crystal & symmetry & system & functional & remark & result \\
\hline
SiO$_2$ (nitrided) on SiC (4H polytype, polar planes) & - & Si atom (bonded to 3 O at 1.61 to 1.64 Å and 1 Si at 2.57 Å; 1.3 Å from the defect's centre; 4.9 Å into the amorphous SiO2 from the interface at the Si face (0001) of 4H-SiC) at an O vacancy (charge 0; 4.6 Å into the amorphous SiO2 from the interface at the Si face (0001) of 4H-SiC) in a stack & HSE06 ΔSCF & atoms' shifts narrowly missed their lab check; one small model of the interface; the frozen core made Si's shifts 12% too large in test molecules & ΔE$_B$(Si 2p) relative to the same atom in the defect-free system -0.63 eV \\
gas-phase reaction [Be(OiPr)2]2 → 2 Be(OiPr)2 & - & - & ωB97M-V//PBE0-D3(BJ) & not checked against measurements & enthalpy of dissociation at 298 K 242.4 kJ mol⁻¹; free energy change ΔG for the reaction at 298 K, 1 bar 171 kJ mol⁻¹; free energy change ΔG for the reaction at 500 K, 1 bar 121 kJ mol⁻¹; free energy change ΔG for the reaction at 700 K, 1 bar 72 kJ mol⁻¹ \\
gas-phase reaction SiH3I → SiH2 + HI & - & - & ωB97M-V//PBE0-D3(BJ) & - & molar enthalpy of reaction, Δ_rH_m, at 298 K 296.2 kJ mol⁻¹; free energy change ΔG for the reaction at 298 K, 1 bar 254 kJ mol⁻¹; free energy change ΔG for the reaction at 500 K, 1 bar 224 kJ mol⁻¹; free energy change ΔG for the reaction at 700 K, 1 bar 196 kJ mol⁻¹ \\
single W atom on suspended monolayer h-BN with a B monovacancy, 6% biaxial tension applied & - & adsorbed state, 71-atom supercell of the sheet & HSE06+rVV10 on r2SCAN+rVV10 geometries & - & E$_{HOMO}$ − E$_{vac}$ (atom side) -4.59 eV; LUMO energy relative to the vacuum level on the atom's side -1.99 eV \\
nitrogen–phosphorus neutral-atom pair in isolation & - & lowest state found, referenced to the free atoms & scalar-relativistic Hartree-Fock & not checked against measurements & pair interaction energy at an interatomic distance of 0.35 Å 757.1 eV; pair interaction energy at an interatomic distance of 0.4 Å 536.3 eV; pair interaction energy at an interatomic distance of 0.45 Å 390.6 eV; pair interaction energy at an interatomic distance of 0.5 Å 292.4 eV; pair interaction energy at an interatomic distance of 0.6 Å 176.5 eV; pair interaction energy at an interatomic distance of 0.7 Å 114.2 eV \\
4H-silicon carbide & P6$_3$mc, hexagonal & Nb substitutional on Si (NbSi), 4H, Si(k) site, q = +1, defect concentration 1×10²⁰ cm⁻³, free-carrier scattering neglected & HSE06 (partly with r2SCAN force constants) + T-matrix and Boltzmann transport & the same calculation in r2SCAN missed its lab check on dopants that give free carriers; the defect's scattering is probably a little low; from a small supercell, whose images affect the defect strongly & average phonon-defect scattering rate at 2 THz due to force-constant changes only 0.26 ns⁻¹; average phonon-defect scattering rate at 3 THz due to force-constant changes only 1.4 ns⁻¹; average phonon-defect scattering rate at 4 THz due to force-constant changes only 4.9 ns⁻¹; average phonon-defect scattering rate at 6 THz due to force-constant changes only 44 ns⁻¹; average phonon-defect scattering rate at 8 THz due to force-constant changes only 100 ns⁻¹; average phonon-defect scattering rate at 12 THz due to force-constant changes only 35 ns⁻¹ \\
2H-MoSe$_2$:V (P63/mmc, 12.5% Mo-site substitution, [V] = 2.0×10²¹ cm⁻³) & - & bulk layered host at its undoped r2SCAN+rVV10 lattice constants, regularly spaced neutral dopants, without spin-orbit effects & r2SCAN on r2SCAN+rVV10 geometries & not checked against measurements & energy of the conduction valley at 0.25 of the way from K to H relative to the band edge (undoped host) 0.179 eV; change on doping in the energy of the conduction valley at 0.25 of the way from K to H relative to the band edge -0.057 eV; depth of the valence valley at K below the valence band edge (undoped host) 0.323 eV; change on doping in the depth of the valence valley at K below the valence band edge 0.067 eV \\
quartz (silica) & P3$_2$21, trigonal & Cd substitutional on Si (CdSi), total spin moment of 1 μB in the +1 charge state and 0 μB in the 0 charge state & r²SCAN & it has rearranged away from the named sites; the same atoms are lower as another defect; such energies were too low in their lab check & photon energy of vertical emission on electron capture at charge +1, if radiative 4.98 eV; vertical photoionization energy for hole emission from charge state +1 1.62 eV \\
amorphous indium-zinc oxide (1:1 In:Zn) & - & O atom (bonded to 2 In and 2 Zn; 3.37 Å from the defect) at interstitial H (charge +1; as a hydroxyl; nearest metals Zn at 2.5 Å, In at 2.6 Å, In at 2.6 Å, Zn at 2.6 Å and Zn at 2.9 Å) & LAK on r2SCAN geometries & such values missed their lab check; a learned potential made the glass; includes a lasting rearrangement of the glass & ¹⁷O quadrupole coupling C_Q (eQV_zz/h) 1.38 MHz \\
(2×1)-reconstructed Si(100) surface with each dimer atom capped by one F & - & C atom (bonded to H, N and C; one of 2 alike) of intact adsorbed pyridine, adsorption density 0.85 nm⁻² & r2SCAN ΔSCF on r2SCAN+rVV10 geometries & at best metastable, as a reacted form is lower; less sure, as electrons probably drifted into a level that the hole pulls down & C 1s BE (vs. E$_{vac}$ of the adsorbate-free surface, one-point calibration to experiment) 292.14 eV \\
amorphous indium gallium zinc oxide with an atomic ratio of In:Ga:Zn = 2:1:1 & - & O atom (bonded to 2 In and 2 Ga; 3.24 Å from the defect) at interstitial H (charge -1; as a hydroxyl; nearest metals In at 2.8 Å, In at 2.8 Å, In at 2.9 Å, In at 3.0 Å and In at 3.1 Å) & r²SCAN & such values missed their lab check; a learned potential made the glass; it may ionize in a larger cell; metals trap two of the electrons, and in HSE06 such forms are almost never as stable as charge +1; includes a lasting rearrangement of the glass & ¹⁷O quadrupole coupling C_Q (eQV_zz/h) 4.16 MHz; electric-field-gradient (EFG) asymmetry η 0.81 \\
amorphous Si3N4 with 4.3 NH2 and 4.3 NH per nm² & - & reaction N-H* + Ru(EtCp)(dmpd) → N-Ru(EtCp)* + Hdmpd (Ru(EtCp)(dmpd) = (2,4-dimethylpentadienyl)(ethylcyclopentadienyl)ruthenium), 1.16 nm² cell, gas at 10 Pa & transition-state theory on HSE06-D3(BJ)//r2SCAN+rVV10 & not checked against measurements; its edge-sharing tetrahedra may be unusually reactive; one patch of a glass that a learned potential made; the slab has a lower form & E$_a$ for desorption of the gaseous product (Arrhenius, 250 °C) 1.67 eV; log10 of the desorption rate constant of the gaseous product in s⁻¹ at 250 °C 4.0 \\